DFT results

hybrid DFT (HSE06) gives an O vacancy near the o-Hf$_{0.5}$Zr$_{0.5}$O$_{2}$(100)/a-Al$_{2}$O$_{3}$ interface (d = 0.7 Å from interface 1 into a-Al$_{2}$O$_{3}$, first shell 2 Al / 1 Hf) (remark: one site in one model; shallow levels aren't counted; a lower structure may be missing) a lowest-energy charge state with the Fermi level at the valence-band maximum of orthorhombic Hf$_{0.5}$Zr$_{0.5}$O$_{2}$ of 2 e and a thermodynamically stable charge state at E$_{F}$ = E$_{CBM}$ of orthorhombic Hf$_{0.5}$Zr$_{0.5}$O$_{2}$ of 0.00 e.
TASK gives an O vacancy with added H near the interface of orthorhombic Hf0.5Zr0.5O2(100) on amorphous SiO2 (1.9 Å into the amorphous SiO2 from interface 1) (remark: one site in one model; shallow levels aren't counted; the passivant doesn't stay bonded at the defect; a nearby site is lower; a lower state of another sort isn't counted) a lowest-energy charge state with the Fermi level at the valence-band maximum of orthorhombic Hf$_{0.5}$Zr$_{0.5}$O$_{2}$ of 3 e and a thermodynamically stable charge state at E$_{F}$ = E$_{CBM}$ of orthorhombic Hf$_{0.5}$Zr$_{0.5}$O$_{2}$ of -1 e.